Calculated properties

With RPBE on rev-vdW-DF2 geometries, we obtain for one K atom on free-standing monolayer 1H-TaS2 with one S vacancy in the upper face (remark: the same calculation in r2SCAN+rVV10 missed its lab check) an energy relative to the free atom (at the transition state for passing through) of 4.04 eV and an energy relative to an adatom on the pristine sheet (at the transition state for passing through) of 7.03 eV. With HSE06-D3(BJ) on r2SCAN+rVV10 geometries, we obtain for a pristine free-standing h-BN monolayer with one Se atom on its surface (remark: r2SCAN+rVV10 missed the one such barrier measured; bonds of the sheet break open; partly strain, at r2SCAN+rVV10's lattice constant) an energy relative to the free atom (at the transition state for passing through) of 7.62 eV. Calculations on one Hf atom on free-standing monolayer h-BN with a four-atom hole (one N and its three neighbours) whose 6 rim atoms each carry one H with HSE06+rVV10 on r2SCAN+rVV10 geometries (remark: the same calculation in r2SCAN+rVV10 missed its lab check) yield an energy relative to the free atom (at the transition state for passing through) of 0.44 eV and an energy relative to an adatom on the pristine sheet (at the transition state for passing through) of 1.22 eV. With HSE06+rVV10 on r2SCAN+rVV10 geometries, we obtain for one Bi atom on a substrate-free 1T-SnS<sub>2</sub> single layer with an isolated S vacancy in the upper atomic plane of S (remark: the same calculation in r2SCAN+rVV10 missed its lab check; may not be converged) an energy relative to the free atom (at the transition state for passing through) of -0.08 eV and an energy relative to an adatom on the pristine sheet (at the transition state for passing through) of 0.83 eV. Calculations on one Ti atom on suspended single-layer 1H-MoSe<sub>2</sub> with a vacancy cluster of one Mo plus its six nearest-neighbour Se atoms with HSE06+rVV10 on r2SCAN+rVV10 geometries (remark: the same calculation in r2SCAN+rVV10 missed its lab check; may not be converged; the empty opening is metastable) yield an energy relative to the free atom (at the transition state for passing through) of -5.85 eV and an energy relative to an adatom on the pristine sheet (at the transition state for passing through) of -3.99 eV. With RPBE on r2SCAN+rVV10 geometries, we obtain for one Hf atom on a free-standing graphene monolayer with a divacancy and 4 substitutional O at its rim (remark: the same calculation in r2SCAN+rVV10 missed its lab check) an energy relative to the free atom (at the transition state for passing through) of -3.77 eV and an energy relative to an adatom on the pristine sheet (at the transition state for passing through) of -2.88 eV. With HSE06+rVV10 on r2SCAN+rVV10 geometries, we obtain for one Ta atom on suspended single-layer 1H-MoS<sub>2</sub> with one O substituting for S on the upper side (remark: the same calculation in r2SCAN+rVV10 missed its lab check) an energy relative to the free atom (at the transition state for passing through) of -2.10 eV and an energy relative to an adatom on the pristine sheet (at the transition state for passing through) of 0.83 eV. Calculations on a pristine free-standing h-BN monolayer with one Cl atom on its surface with HSE06-D3(BJ) on r2SCAN+rVV10 geometries (remark: r2SCAN+rVV10 missed the one such barrier measured; bonds of the sheet break open; partly strain, at r2SCAN+rVV10's lattice constant) yield an energy relative to the free atom (at the transition state for passing through) of 9.19 eV and an energy relative to ½ Cl2 (at the transition state for passing through) of 10.50 eV. With RPBE on r2SCAN+rVV10 geometries, we obtain for one W adatom on unsupported graphene with a tri-vacancy (remark: the same calculation in r2SCAN+rVV10 missed its lab check; may not be converged) an energy relative to the free atom (at the transition state for passing through) of -8.22 eV and an energy relative to an adatom on the pristine sheet (at the transition state for passing through) of -8.16 eV. Calculations on Zr adatom on suspended single-layer 1H-MoS<sub>2</sub> with a single Nb_Mo substitution with RPBE on r2SCAN+rVV10 geometries (remark: the same calculation in r2SCAN+rVV10 missed its lab check) yield an energy relative to the free atom (at the transition state for passing through) of -0.27 eV and an energy relative to an adatom on the pristine sheet (at the transition state for passing through) of 2.26 eV. Calculations on single Sc atom on suspended single-layer 1H-TaS<sub>2</sub> with one V_S in the top face with RPBE on rev-vdW-DF2 geometries (remark: the same calculation in r2SCAN+rVV10 missed its lab check) yield an energy relative to the free atom (at the transition state for passing through) of -2.32 eV and an energy relative to an adatom on the pristine sheet (at the transition state for passing through) of 3.35 eV. With r2SCAN+rVV10, we obtain for one Re atom on free-standing pristine monolayer 1T-PtSe2 (remark: this method missed its lab check; may not be converged; a second code binds it more weakly) an energy relative to the free atom (at the transition state for passing through) of -3.31 eV. Calculations on one Au atom on suspended single-layer 1H-MoTe<sub>2</sub> with one O substituting for Te on the upper side with RPBE on r2SCAN+rVV10 geometries (remark: the same calculation in r2SCAN+rVV10 missed its lab check) yield an energy relative to the free atom (at the transition state for passing through) of 1.36 eV and an energy relative to an adatom on the pristine sheet (at the transition state for passing through) of 2.01 eV. Calculations on a single Ti atom on free-standing monolayer 1H-MoS<sub>2</sub> doped with O at both S sites of one column with HSE06+rVV10 on r2SCAN+rVV10 geometries (remark: the same calculation in r2SCAN+rVV10 missed its lab check) yield an energy relative to the free atom (at the transition state for passing through) of -1.48 eV and an energy relative to an adatom on the pristine sheet (at the transition state for passing through) of 0.74 eV. With HSE06+rVV10 on r2SCAN+rVV10 geometries, we obtain for one Li atom on suspended single-layer 1H-MoSe<sub>2</sub> with a vacancy cluster of one Mo plus its six nearest-neighbour Se atoms (remark: the same calculation in r2SCAN+rVV10 missed its lab check; the top is a crossing of two electronic states; the empty opening is metastable) an energy relative to the free atom (at the transition state for passing through) of -3.10 eV and an energy relative to an adatom on the pristine sheet (at the transition state for passing through) of -1.48 eV. Calculations on one W atom on free-standing monolayer 1H-WS2 with O in place of one S of the upper face with rev-vdW-DF2 on r2SCAN+rVV10 geometries (remark: the same calculation in r2SCAN+rVV10 missed its lab check) yield an energy relative to the free atom (at the transition state for passing through) of -0.06 eV and an energy relative to an adatom on the pristine sheet (at the transition state for passing through) of 1.56 eV. With rev-vdW-DF2 on r2SCAN+rVV10 geometries, we obtain for one Ru atom on free-standing monolayer 1T-PtS2 with two S vacancies, one in each face and as close as they can be (remark: the same calculation in r2SCAN+rVV10 missed its lab check; the empty opening is metastable) an energy relative to the free atom (at the transition state for passing through) of -4.02 eV and an energy relative to an adatom on the pristine sheet (at the transition state for passing through) of -0.36 eV. Calculations on an isolated S atom on free-standing pristine single-layer 1H-WS<sub>2</sub> with RPBE-D3(0) on r2SCAN+rVV10 geometries (remark: r2SCAN+rVV10 missed the one such barrier measured; bonds of the sheet break open; the guest pulls one of the sheet's atoms from its place; changing places with one of the sheet's atoms may be far easier; changing places with one of the sheet's atoms is probably far easier; partly strain, at r2SCAN+rVV10's lattice constant) yield an energy relative to the free atom (at the transition state for passing through) of 3.96 eV. Calculations on one Fe atom on free-standing graphene with a six-atom hole (one ring) whose 6 rim atoms each carry one F with r2SCAN+rVV10 (remark: this method missed its lab check) yield an energy relative to the free atom (at the transition state for passing through) of -0.25 eV, an energy relative to bulk Fe (at the transition state for passing through) of 4.63 eV and an energy relative to an adatom on the pristine sheet (at the transition state for passing through) of 0.41 eV. With r2SCAN+rVV10, we obtain for one C atom on free-standing monolayer h-BN with a divacancy (remark: r2SCAN+rVV10 missed the one such barrier measured; the top is a crossing of two spin states, not a saddle) an energy relative to the free atom (at the transition state for passing through) of -8.62 eV. Calculations on one Mg atom on a substrate-free 1T-HfSe<sub>2</sub> single layer with an isolated Se vacancy in the upper atomic plane of Se with HSE06+rVV10 on r2SCAN+rVV10 geometries (remark: the same calculation in r2SCAN+rVV10 missed its lab check; may not be converged) yield an energy relative to the free atom (at the transition state for passing through) of 1.06 eV and an energy relative to an adatom on the pristine sheet (at the transition state for passing through) of 2.15 eV. With r2SCAN+rVV10, we obtain for one Br atom on free-standing monolayer h-BN with a four-atom hole (one N and its three neighbours) whose 6 rim atoms are replaced by O (remark: r2SCAN+rVV10 missed the one such barrier measured) an energy relative to the free atom (at the transition state for passing through) of 1.39 eV, an energy relative to ½ Br2 (at the transition state for passing through) of 2.55 eV and an energy relative to an adatom on the pristine sheet (at the transition state for passing through) of 1.92 eV. With rev-vdW-DF2 on r2SCAN+rVV10 geometries, we obtain for lone Rh adatom on a suspended 1T-PtSe<sub>2</sub> sheet, one layer thick, with a single Pt vacancy (remark: the same calculation in r2SCAN+rVV10 missed its lab check; may not be converged) an energy relative to the free atom (at the transition state for passing through) of -3.48 eV and an energy relative to an adatom on the pristine sheet (at the transition state for passing through) of -0.14 eV. Calculations on one Mo atom on suspended single-layer 1H-WS<sub>2</sub> with one O substituting for S on the upper side with r2SCAN+rVV10 (remark: this method missed its lab check) yield an energy relative to the free atom (at the transition state for passing through) of 2.30 eV, an energy relative to bulk Mo (at the transition state for passing through) of 8.29 eV and an energy relative to an adatom on the pristine sheet (at the transition state for passing through) of 3.11 eV. With rev-vdW-DF2 on r2SCAN+rVV10 geometries, we obtain for lone Fe adatom on a suspended 1T-PtSe<sub>2</sub> sheet, one layer thick, with a single Pt vacancy (remark: the same calculation in r2SCAN+rVV10 missed its lab check; may not be converged; the atom pulls one of the sheet's from its place) an energy relative to the free atom (at the transition state for passing through) of -3.28 eV and an energy relative to an adatom on the pristine sheet (at the transition state for passing through) of -1.06 eV. With RPBE on r2SCAN+rVV10 geometries, we obtain for In single atom + V_Se(top) + V_Se(bottom), nearest pair, in free-standing 1T-HfSe<sub>2</sub> monolayer (remark: the same calculation in r2SCAN+rVV10 missed its lab check; may not be converged; the empty opening is metastable) an energy relative to the free atom (at the transition state for passing through) of -0.50 eV and an energy relative to an adatom on the pristine sheet (at the transition state for passing through) of 1.20 eV. Calculations on one V atom on free-standing graphene with a four-atom vacancy (one C plus its three nearest neighbours removed) whose 6 rim atoms each carry one H with RPBE on r2SCAN+rVV10 geometries (remark: the same calculation in r2SCAN+rVV10 missed its lab check; may not be converged) yield an energy relative to the free atom (at the transition state for passing through) of -1.61 eV and an energy relative to an adatom on the pristine sheet (at the transition state for passing through) of -0.95 eV. Calculations on a single K adatom on free-standing monolayer h-BN with a six-atom ring vacancy with HSE06+rVV10 on r2SCAN+rVV10 geometries (remark: the same calculation in r2SCAN+rVV10 missed its lab check; the saddle is unconfirmed) yield an energy relative to the free atom (at the transition state for passing through) of -3.26 eV and an energy relative to an adatom on the pristine sheet (at the transition state for passing through) of -3.07 eV. With rev-vdW-DF2 on r2SCAN+rVV10 geometries, we obtain for one Mn atom on free-standing monolayer 1H-MoSe2 with a vacancy of one Mo and all its six Se neighbours (remark: the same calculation in r2SCAN+rVV10 missed its lab check; the empty opening is metastable) an energy relative to the free atom (at the transition state for passing through) of -4.31 eV and an energy relative to an adatom on the pristine sheet (at the transition state for passing through) of -3.70 eV. With rev-vdW-DF2 on r2SCAN+rVV10 geometries, we obtain for one Mo atom on free-standing monolayer 1T-HfSe2 with two Se vacancies, one in each face and as close as they can be (remark: the same calculation in r2SCAN+rVV10 missed its lab check; may not be converged; includes a lasting relaxation of the sheet; the empty opening is metastable) an energy relative to the free atom (at the transition state for passing through) of -3.38 eV and an energy relative to an adatom on the pristine sheet (at the transition state for passing through) of 0.51 eV. With HSE06+rVV10 on r2SCAN+rVV10 geometries, we obtain for single titanium adatom on suspended monolayer PtSe<sub>2</sub> (1T polytype) without defects (remark: the same calculation in r2SCAN+rVV10 missed its lab check; may not be converged) an energy relative to the free atom (at the transition state for passing through) of -3.54 eV. Calculations on one W atom on a substrate-free 1T-TiS<sub>2</sub> single layer with an isolated S vacancy in the upper atomic plane of S with rev-vdW-DF2 on r2SCAN+rVV10 geometries (remark: the same calculation in r2SCAN+rVV10 missed its lab check; a lower path may be missing; the highest hop lies on one face, not in the crossing) yield an energy relative to the free atom (at the transition state for passing through) of -4.60 eV and an energy relative to an adatom on the pristine sheet (at the transition state for passing through) of 1.53 eV.